Task: estimate the PBEsol on HSE06 geometries result for an O vacancy with added H (charge +1; 0.1 Å into the amorphous SiO2 from the interface; nearest its centre are H at 0.0 Å, Si at 1.5 Å and O at 2.4 Å) in a stack of SiO$_2$ on InGaZnO$_4$ (both amorphous, model 2) (remark: atoms' shifts narrowly missed their lab check; one small model of the interface; includes a wider rearrangement of the stack).
Answer: initial-state shift in the 3d binding energy of one indium atom caused by the defect centered 3.0 Å away 0.40 eV, initial-state shift in the 1s binding energy of one oxygen atom caused by the defect centered 3.0 Å away 0.29 eV, initial-state shift in the 2p binding energy of one zinc atom caused by the defect centered 3.1 Å away 0.35 eV, defect-induced Si 2p BE shift without final-state effects (one atom 3.3 Å from the defect center, lower signed value of the 2 site types there) 0.18 eV, defect-induced initial-state Si 2p binding-energy shift for one atom 3.3 Å from the defect center (higher-valued of 2 site types at that distance) 0.30 eV and initial-state shift in the 1s binding energy of one oxygen atom caused by the defect centered 3.4 Å away 0.51 eV